DFT results

Crystal & Symmetry & System & Theory & Remark & Result \\
\hline
ScLa₂Ge₂ & P4/mbm, #127 & (100) surface plane, 11.2 Å thick film & BEEF-vdW & - & density of states within about 0.2 eV of the Fermi energy 1.020 states/eV per atom \\
Ta5W3 & P4/mmm & (110) surface, 6.8 Å film & hybrid DFT (HSE06) & - & E_vac − E_F 4.9 eV \\
CaGe2 & P-3m1 & Hf substituting for Ca (7-fold site), 1 in 12 & DFT (PBEsol) & - & ΔE_sub 1.8 eV \\
CaGeP₂O₈ & C2/c, #15 & Pᵢ[0] center, supercell of 48 atoms & SOGGA11 & - & net spin magnetization integrated over the cell 1 μ_B; highest spin magnetic moment among all atomic sites 0.384 μ_B \\
Sn₃WS₄Se₄ & R3m, #160 & P_S center (next to 3 Sn), 1 of 8 replaced & DFT (r2SCAN) & - & ΔE_sub 1.5 eV \\
Ga₃InAsSb₃ & R3m, #160 & (112̄0) surface plane, 6.5 Å thick film & hybrid DFT (HSE06) & - & VBM depth below vacuum 5.1 eV \\
AgGe₂P₃ & Cc, #9 & - & DFT (r2SCAN) & - & unit-cell edge length a 6.712 angstrom; lattice parameter b 11.74 angstrom; c-axis length 6.683 angstrom; volumetric mass density 4.596 g/cm³; mean nearest-neighbour (NN) spacing 2.334 angstrom; conventional-cell β 108.2 degrees \\
Co₂VSi₃ & R3m, #160 & (112̄0) surface plane, 3.7 Å thick film & DFT (r2SCAN) & - & E_vac − E_F 4.6 eV \\
3R-Lu₂CCl₂ & - & two-dimensional structure, 1L & HSE06+D3 & - & mean nearest-neighbour (NN) spacing 2.554 angstrom; thickness d from the bottommost to the topmost atom 6.051 angstrom; unit-cell edge length a 3.606 angstrom \\
TiSi₂ & P3₂12, #153 & Nb_Ti center, 1 of 9 replaced & SCAN+rVV10 & doubtful: it includes the strain energy of another functional's geometry & ΔE_sub -0.1 eV \\
IrRuLaP₂ & P4/nmm, #129 & (100) surface plane, 4.2 Å thick film & hybrid DFT (HSE06) & - & calculated bandgap energy 0.0 eV \\
Sc3VRu4 & P4/mmm & Ta substituting for Sc (14-fold site), 1 in 12 & DFT (PBEsol) & - & density of states within about 0.4 eV of the Fermi energy 0.553 states/eV per atom \\